r2SCAN run on Pt-Ni-Ag-Al compound PtNiAgAl3 [P3m1], neutral silver self-interstitial (Ag_i), vs. pure elements, 24 atoms/cell (remark: doubtful: a label or description may not fit the structure that was computed) finished: energy of formation = 1.69 eV
r²SCAN+SOC run on YNi4In [F-43m] finished: mean density of states in a window of roughly ±0.4 eV centred on EF = 0.752 states/eV per atom
PET-OMat-S (machine-learned potential) run on Zr-Ti-Rh compound Zr2TiRh3 [Immm] (remark: without LO-TO splitting) finished: highest optical phonon frequency at Γ = 256 cm⁻¹
r²SCAN+D3(BJ)-ATM run on RuIrO4 [Cmmm], Cl substituting for O (next to 2 Ir and 1 Ru), 1 in 16 finished: mean density of states in a window of roughly ±0.4 eV centred on EF = 0.486 states/eV per atom